Calculated properties

Task: estimate the r2SCAN+rVV10 result for the band of the antisymmetric N-C stretch of CH3 bonded to N (3 modes per cell) at the reacting site after the step Mg-O-H* + Hf(NMe2)4 → Mg-O-Hf(NMe2)3* + HNMe2 (earlier: MgCp2 binds at O-H and loses Cp as CpH, then H2O replaces the grafted group's Cp with OH, releasing CpH) on α-cristobalite SiO2(101) with 4.9 single silanols per nm² (1.6 nm² cell) (remark: such values missed their lab check in r2SCAN+rVV10; the product may have lower forms).
Answer: ω_harm (intensity-weighted mean) 1164 cm^-1